DFT results

PET-OMAD-S (machine-learned potential) run on GaAlPdRu (Pmmm) finished: lowest optical phonon at the zone centre (negative if imaginary) = 137.1 cm⁻¹
DFT-r2SCAN run on iridium pernitride (P2₁/c), uniaxial strain ε = +0.75% along [100] finished: lowest optical phonon at the zone centre (negative if imaginary) = 175.1 cm⁻¹
r2SCAN+D3(BJ) run on Hf₃S₅Se (Cm) finished: lowest optical phonon at the zone centre (negative if imaginary) = 53.06 cm⁻¹
MACE-MPA-0 (machine-learned potential) run on ZnCo₂Y₃ (P4/mmm) finished: lowest optical phonon at the zone centre (negative if imaginary) = 62.38 cm⁻¹
SevenNet-0 (machine-learned potential) run on TiWTa (Amm2) finished: lowest optical phonon at the zone centre (negative if imaginary) = 57.39 cm⁻¹
MACE-MPA-0 (machine-learned potential) run on CrCu5 (P4/mmm), on the lattice of CrNi5 finished: lowest optical phonon at the zone centre (negative if imaginary) = 101.8 cm⁻¹
SevenNet-l3i5 (machine-learned potential) run on Al₂Zn₂MgO₆ (R3m) finished: lowest optical phonon at the zone centre (negative if imaginary) = 71.92 cm⁻¹
PET-MAD-S 1.6 (machine-learned potential) run on ordered Mg₀.₄Cd₀.₂Zn₀.₄Te (R3m) finished: lowest optical phonon at the zone centre (negative if imaginary) = 19.98 cm⁻¹